| formula | space group | system | method | remark | result |
|---|---|---|---|---|---|
| ruthenium monoboride (RuB) | I4_1md | - | rMS-RPBEl | doubtful: it includes the strain energy of another functional's geometry | formation energy per atom -0.25 eV/atom |
| Co2RhFeN | P2/m | - | r2SCAN | - | lattice parameter along the a axis 3.744 Å; b 3.741 Å; c-axis length 3.879 Å |
| AlFeNaH6 | P312 | neutral aluminum-on-iron antisite defect, 72-atom cell, from the pure elements | r2SCAN+rVV10 | doubtful: it includes the strain energy of another functional's geometry | defect formation energy 1.04 eV |
| PdRbCsSe2 | C2/m | - | PBEsol | - | bulk modulus 29 GPa |
| Ca2PtPdSn4 | Amm2 | - | r2SCAN+SOC | - | DOS within ~0.4 eV of EF 0.313 states/eV per atom |
| Cu6Sr2As5 | I4/mmm | neutral strontium self-interstitial, 26-atom cell, from the pure elements | LDA | doubtful: it includes the strain energy of another functional's geometry | defect formation energy 0.76 eV |
| (010)-oriented Ga2PAs surface | P2_1/m | 17.6 Å film | r2SCAN+SOC | doubtful: it includes the strain energy of another functional's geometry | surface energy 0.84 J/m² |
| Al2Fe | Fd-3m | neutral vacant iron site, 24-atom cell | SCAN+rVV10 | - | DOS within ~0.4 eV of EF 0.445 states/eV per atom; spin polarization near EF -39.26 %; cell spin magnetic moment 8.941 μ_B; maximum local spin moment 2.149 μ_B |
| (11-20)-oriented Ga3InP3As surface | R3m | 7.9 Å film | PBEsol | - | IP 5.23 eV |
| (010)-oriented In2HgCu2S5 surface | Cm | 7.9 Å film | HISS | - | IP 6.11 eV |
| BiInTi6 | Pm-3 | neutral vacant indium site, 32-atom cell, from the pure elements | vdW-DF-cx | doubtful: it includes the strain energy of another functional's geometry | defect formation energy 4.00 eV |
| (100)-oriented SnAgBaNaSe4 surface | I-4 | 14.8 Å film | HSE06 | - | surface energy 0.22 J/m² |